DFT results

Task: estimate the DFT (r2SCAN) result for intermetallic Sc2NiIrGa4 (space group Amm2).
Answer: V/N 16 A^3/atom